Simulation summary

| Crystal | Symmetry | Functional | κL along a at 300 K (BTE, r2SCAN) [W/mK] | Component of the lattice thermal conductivity tensor along b at 300 K (DFT-r2SCAN, BTE) [W/mK] | c-axis κ_lat at 300 K from first-principles Boltzmann transport (r²SCAN) [W/mK] | Phonon mean free path at 50% cumulative lattice thermal conductivity at 300 K (BTE, r2SCAN) [nm] | Average lattice thermal conductivity κL at 300 K without isotope scattering (Boltzmann transport equation, r2SCAN) [W/mK] | Relative weight of four-phonon processes in the scattering of heat-conducting phonons at 300 K (r2SCAN Boltzmann transport) [%] |
|---|---|---|---|---|---|---|---|---|
| Sr5Bi2Te2S6 | P-3m1, trigonal | r2SCAN+rVV10 | 3.44 | 3.44 | 0.81 | 20.5 | 2.58 | 8.2 |